Calculated properties

Q: What does r2SCAN meta-GGA give for one nitrogen atom introduced into the amorphous TiN structure (in one cell, at the highest saddle of the easiest endless path, with nearby atoms N 1.72, Ti 1.92, Ti 2.04, Ti 2.14 Å away, without zero-point energy) (remark: not checked against measurements; a most stable site has a host atom moved to another place, and a lower one may have been missed; exchange with the host's own atoms wasn't searched, and may be easier; for H in metallic glasses such barriers are mostly above the measured ones; a learned potential made the glass)?
A: The activation energy of the diffusion coefficient is 3.37 eV.

Q: What does r2SCAN meta-GGA give for one boron atom introduced into the amorphous W2N structure (mean over cells, without zero-point energy) (remark: not checked against measurements; the glass itself settled at a site, which makes this unsure; a most stable site has a host atom moved to another place, and a lower one may have been missed; a cell of the glass isn't fully settled; the settled glass's own saddles weren't calculated, which makes the barrier unsure; for H in metallic glasses such barriers are mostly above the measured ones; a learned potential made the glass)?
A: The activation energy of the diffusion coefficient is 3.11 eV.

Q: What does r2SCAN meta-GGA give for one carbon atom introduced into the amorphous Ti35Si22N43 structure (mean over cells, without zero-point energy) (remark: not checked against measurements; a most stable site has a host atom moved to another place, and a lower one may have been missed; a site's energy may be too low, if the glass itself settled; a cell of the glass isn't fully settled; the settled glass's own saddles weren't calculated, which makes the barrier unsure; for H in metallic glasses such barriers are mostly above the measured ones; a learned potential made the glass)?
A: The activation energy of the diffusion coefficient is 2.71 eV.

Q: What does r2SCAN meta-GGA give for one argon atom introduced into the amorphous WN structure (in one cell, at the highest saddle of the easiest endless path, with nearby atoms W 2.22, N 2.35, N 2.41, W 2.47, N 2.54 Å away, without zero-point energy) (remark: not checked against measurements; a most stable site has a host atom moved to another place, and a lower one may have been missed; for H in metallic glasses such barriers are mostly above the measured ones; a learned potential made the glass)?
A: The activation energy of the diffusion coefficient is 4.87 eV.

Q: What does RPBE on rescaled r2SCAN geometries give for one oxygen atom introduced into the amorphous Ta50N32O18 structure (in one cell, at the highest saddle of the easiest endless path, with nearby atoms Ta 1.94, Ta 2.01, Ta 2.10 Å away, without zero-point energy) (remark: not checked against measurements; a most stable site has a host atom moved to another place, and a lower one may have been missed; exchange with the host's own atoms wasn't searched, and may be easier; for H in metallic glasses such barriers are mostly above the measured ones; a learned potential made the glass)?
A: The activation energy of the diffusion coefficient is 2.44 eV.

Q: What does PBEsol on rescaled r2SCAN geometries give for one chlorine atom introduced into the amorphous W2N structure (in one cell, at the highest saddle of the easiest endless path, with nearby atoms W 2.38, W 2.39, W 2.46, N 2.54, N 2.58, N 2.63, W 2.84, W 2.89, W 2.97 Å away, without zero-point energy) (remark: not checked against measurements; the glass itself settled at a site, which makes this unsure; a cell of the glass isn't fully settled; the settled glass's own saddles weren't calculated, which makes the barrier unsure; a most stable site has a host atom moved to another place, and a lower one may have been missed; an unconverged hop may be higher; for H in metallic glasses such barriers are mostly above the measured ones; a learned potential made the glass)?
A: The activation energy of the diffusion coefficient is 3.85 eV.

Task: estimate the RPBE on rescaled r2SCAN geometries result for one fluorine atom introduced into the amorphous Mo2C structure (in one cell, at the highest saddle of the easiest endless path, with nearby atoms Mo 2.04, Mo 2.06, Mo 2.24, Mo 2.36, Mo 2.49 Å away, without zero-point energy) (remark: not checked against measurements; a site's energy may be too low, if the glass itself settled; a most stable site has a host atom moved to another place, and a lower one may have been missed; an unconverged hop may be higher; for H in metallic glasses such barriers are mostly above the measured ones; a learned potential made the glass).
Answer: activation energy of the diffusion coefficient 1.96 eV

Task: estimate the RPBE on rescaled r2SCAN geometries result for one sulfur atom introduced into the amorphous TiN structure (in one cell, at the highest saddle of the easiest endless path, with nearby atoms N 1.66, Ti 2.29, Ti 2.35, Ti 2.47, Ti 2.82 Å away, without zero-point energy) (remark: not checked against measurements; a site's energy may be too low, if the glass itself settled; a most stable site has a host atom moved to another place, and a lower one may have been missed; one hop may have a higher saddle; for H in metallic glasses such barriers are mostly above the measured ones; a learned potential made the glass).
Answer: activation energy of the diffusion coefficient 4.88 eV

Task: estimate the RPBE on rescaled r2SCAN geometries result for one boron atom introduced into the amorphous Ta2N structure (in one cell, at the highest saddle of the easiest endless path, with nearby atoms N 1.55, Ta 2.19, Ta 2.20, Ta 2.31, Ta 2.33, Ta 2.34, Ta 2.77 Å away, without zero-point energy) (remark: not checked against measurements; a most stable site has a host atom moved to another place, and a lower one may have been missed; an unconverged hop may be higher; for H in metallic glasses such barriers are mostly above the measured ones; a learned potential made the glass).
Answer: activation energy of the diffusion coefficient 2.64 eV

Q: What does r2SCAN meta-GGA give for one chlorine atom introduced into the amorphous Al60Ti40 structure (in one cell, at the highest saddle of the easiest endless path, with nearby atoms Ti 2.29, Ti 2.30, Ti 2.32, Al 2.39, Al 2.40 Å away, without zero-point energy) (remark: not checked against measurements; the glass itself settled at a site, which makes this unsure; a most stable site has a host atom moved to another place, and a lower one may have been missed; the chain of hops may not join up in DFT; for H in metallic glasses such barriers are mostly above the measured ones; a learned potential made the glass)?
A: The activation energy of the diffusion coefficient is 2.40 eV.

Task: estimate the PBEsol on rescaled r2SCAN geometries result for one chlorine atom introduced into the amorphous Ta4N5 structure (mean over cells, without zero-point energy) (remark: not checked against measurements; a most stable site has a host atom moved to another place, and a lower one may have been missed; an unconverged hop may be higher; leaves out a cell with no converged saddle; for H in metallic glasses such barriers are mostly above the measured ones; a learned potential made the glass).
Answer: activation energy of the diffusion coefficient 3.95 eV

Q: What does RPBE on rescaled r2SCAN geometries give for one helium atom introduced into the amorphous Ta36Si14N50 structure (mean over cells, without zero-point energy) (remark: not checked against measurements; a cell of the glass isn't fully settled; the settled glass's own saddles weren't calculated, which makes the barrier unsure; the glass itself settled at a site, which makes this unsure; a most stable site has a host atom moved to another place, and a lower one may have been missed; for H in metallic glasses such barriers are mostly above the measured ones; a learned potential made the glass)?
A: The activation energy of the diffusion coefficient is 2.55 eV.

Task: estimate the PBEsol on rescaled r2SCAN geometries result for an extra B atom in amorphous Ti60Ni40 (mean over cells, without zero-point energy) (remark: not checked against measurements; a site's energy may be too low, if the glass itself settled; a most stable site has a host atom moved to another place, and a lower one may have been missed; the chain of hops may not join up in DFT; a learned potential made the glass).
Answer: activation energy of the diffusion coefficient 1.76 eV

Task: estimate the RPBE on rescaled r2SCAN geometries result for one boron atom introduced into the amorphous Ti35Al15N50 structure (mean over cells, without zero-point energy) (remark: not checked against measurements; the glass itself settled at a site, which makes this unsure; the glass itself settled at a saddle, which makes this unsure; a most stable site has a host atom moved to another place, and a lower one may have been missed; a site's energy may be too low, if the glass itself settled; a cell of the glass isn't fully settled; the settled glass's own saddles weren't calculated, which makes the barrier unsure; for H in metallic glasses such barriers are mostly above the measured ones; a learned potential made the glass).
Answer: activation energy of the diffusion coefficient 2.83 eV

Task: estimate the PBEsol on rescaled r2SCAN geometries result for an extra C atom in amorphous Ti35Al15N50 (in one cell, at the highest saddle of the easiest endless path, with nearby atoms N 1.90, Ti 1.94, Ti 2.15, Ti 2.19 Å away, without zero-point energy) (remark: not checked against measurements; the glass itself settled at a site, which makes this unsure; for H in metallic glasses such barriers are mostly above the measured ones; a learned potential made the glass).
Answer: activation energy of the diffusion coefficient 3.20 eV

Task: estimate the RPBE on rescaled r2SCAN geometries result for one oxygen atom introduced into the amorphous Ta36Si14N50 structure (in one cell, at the highest saddle of the easiest endless path, with nearby atoms Si 1.67, Ta 2.02, Ta 2.08 Å away, without zero-point energy) (remark: not checked against measurements; a most stable site has a host atom moved to another place, and a lower one may have been missed; one hop may have a higher saddle; the chain of hops may not join up in DFT; for H in metallic glasses such barriers are mostly above the measured ones; a learned potential made the glass).
Answer: activation energy of the diffusion coefficient 2.39 eV

Q: What does RPBE on rescaled r2SCAN geometries give for one fluorine atom introduced into the amorphous Ta36Si14N50 structure (in one cell, at the highest saddle of the easiest endless path, with nearby atoms Ta 2.05, Si 2.09, Ta 2.09, N 2.27, N 2.31, Ta 2.55 Å away, without zero-point energy) (remark: not checked against measurements; a most stable site has a host atom moved to another place, and a lower one may have been missed; for H in metallic glasses such barriers are mostly above the measured ones; a learned potential made the glass)?
A: The activation energy of the diffusion coefficient is 3.04 eV.

Task: estimate the PBEsol on rescaled r2SCAN geometries result for one fluorine atom introduced into the amorphous W2C structure (mean over cells, without zero-point energy) (remark: not checked against measurements; the glass itself settled at a site, which makes this unsure; a most stable site has a host atom moved to another place, and a lower one may have been missed; the search's rougher settings may have chosen the wrong site or path; the chain of hops may not join up in DFT; an unconverged hop may be higher; for H in metallic glasses such barriers are mostly above the measured ones; a learned potential made the glass).
Answer: activation energy of the diffusion coefficient 2.76 eV

Task: estimate the PBEsol on rescaled r2SCAN geometries result for one fluorine atom introduced into the amorphous Ti35Al15N50 structure (in one cell, at the highest saddle of the easiest endless path, with nearby atoms Al 1.82, Ti 2.06, Ti 2.26, Ti 2.30, Ti 2.49, Ti 2.60 Å away, without zero-point energy) (remark: not checked against measurements; a most stable site has a host atom moved to another place, and a lower one may have been missed; for H in metallic glasses such barriers are mostly above the measured ones; a learned potential made the glass).
Answer: activation energy of the diffusion coefficient 3.38 eV

Task: estimate the PBEsol on rescaled r2SCAN geometries result for one oxygen atom introduced into the amorphous Ta50C25N25 structure (in one cell, at the highest saddle of the easiest endless path, with nearby atoms Ta 1.92, Ta 2.01, Ta 2.09 Å away, without zero-point energy) (remark: not checked against measurements; a saddle's energy may be too low, if the glass itself settled; a most stable site has a host atom moved to another place, and a lower one may have been missed; for H in metallic glasses such barriers are mostly above the measured ones; a learned potential made the glass).
Answer: activation energy of the diffusion coefficient 2.77 eV

Task: estimate the RPBE on rescaled r2SCAN geometries result for one bromine atom introduced into the amorphous WSi2 structure (in one cell, at the highest saddle of the easiest endless path, with nearby atoms Si 2.40, W 2.48, Si 2.50, Si 2.57, Si 2.72 Å away, without zero-point energy) (remark: not checked against measurements; a site's energy may be too low, if the glass itself settled; a most stable site has a host atom moved to another place, and a lower one may have been missed; for H in metallic glasses such barriers are mostly above the measured ones; a learned potential made the glass).
Answer: activation energy of the diffusion coefficient 3.64 eV

Task: estimate the RPBE on rescaled r2SCAN geometries result for one oxygen atom introduced into the amorphous TaB2 structure (mean over cells, without zero-point energy) (remark: not checked against measurements; a saddle's energy may be too low, if the glass itself settled; a most stable site has a host atom moved to another place, and a lower one may have been missed; one hop may have a higher saddle; an unconverged hop may be higher; for H in metallic glasses such barriers are mostly above the measured ones; a learned potential made the glass).
Answer: activation energy of the diffusion coefficient 2.85 eV